ilmenite-type MnSnO3 [R-3], at 12 GPa by r2SCAN meta-GGA => max. atomic spin moment ms 4.390 μ_B